Q: What does PBE give for the (10-10) surface of hcp Ni (P63/mmc) (12.9 Å film)?
A: The magnetic moment per atom is 0.64 μB/atom.